First-principles data

Task: estimate the PET-MAD-S 1.6 (machine-learned potential) result for CaAg2Ge2 [I4/mmm] (+2% uniaxial strain along [110], other dimensions held) (remark: without LO-TO splitting).
Answer: highest optical phonon frequency at Γ 256 cm⁻¹

Q: What does MACE-MPA-0 (machine-learned potential) give for Au2NiPdSb8 [I4/mmm] (remark: without LO-TO splitting)?
A: The highest optical phonon frequency at Γ is 132 cm⁻¹.

Q: What does PET-OMat-S (machine-learned potential) give for BeMn2O3 [Imm2] (on the lattice of BeZn2O3) (remark: without LO-TO splitting)?
A: The highest optical phonon frequency at Γ is 818 cm⁻¹.

Q: What does GGA-PBEsol give for Al3In2N5 [R-3m] (-1% uniaxial strain along [11-20]) (remark: without LO-TO splitting)?
A: The highest optical phonon frequency at Γ is 722 cm⁻¹.

Q: What does GGA-PBEsol give for In2N4ScY [P4mm] (+1% biaxial strain in the (001) plane) (remark: without LO-TO splitting)?
A: The highest optical phonon frequency at Γ is 618 cm⁻¹.

Task: estimate the MACE-MPA-0 (machine-learned potential) result for Ni2V [Cmcm] (remark: without LO-TO splitting).
Answer: highest optical phonon frequency at Γ 234 cm⁻¹

Q: What does HSE give for AlCu7 [Fm-3m] (on the lattice of Rh7Al) (remark: without LO-TO splitting)?
A: The highest optical phonon frequency at Γ is 240 cm⁻¹.

Task: estimate the PET-OMat-S (machine-learned potential) result for CsNaSe [P4_2/mmc] (remark: without LO-TO splitting).
Answer: highest optical phonon frequency at Γ 131 cm⁻¹

Task: estimate the GGA-PBEsol result for CoGeMn2 [F-43m] (-3% biaxial strain in the (001) plane) (remark: doubtful: the cell isn't fully relaxed; without LO-TO splitting).
Answer: highest optical phonon frequency at Γ 269 cm⁻¹

Q: What does r²SCAN give for Ca6AgAuIn4 [I4/mmm] (remark: without LO-TO splitting)?
A: The highest optical phonon frequency at Γ is 197 cm⁻¹.

Q: What does GGA-PBEsol give for F6KRu [P312] (remark: without LO-TO splitting)?
A: The highest optical phonon frequency at Γ is 643 cm⁻¹.

Task: estimate the GGA-PBEsol result for Au2In3Sc2Zn [P-4m2] (remark: without LO-TO splitting).
Answer: highest optical phonon frequency at Γ 223 cm⁻¹

Q: What does HISS give for Au3N [Pm-3m] (remark: without LO-TO splitting)?
A: The highest optical phonon frequency at Γ is 495 cm⁻¹.

Task: estimate the GGA-PBEsol result for K2Na2O4Si [C2/m] (remark: without LO-TO splitting).
Answer: highest optical phonon frequency at Γ 655 cm⁻¹

Q: What does HSE give for Ba3OS2 [P-3m1] (+2.4% uniaxial strain along [1-100]) (remark: without LO-TO splitting)?
A: The highest optical phonon frequency at Γ is 302 cm⁻¹.

Task: estimate the GGA-PBEsol result for Cd2Ni3Si [R-3m] (on the lattice of Mg2Ni3Si) (remark: without LO-TO splitting).
Answer: highest optical phonon frequency at Γ 427 cm⁻¹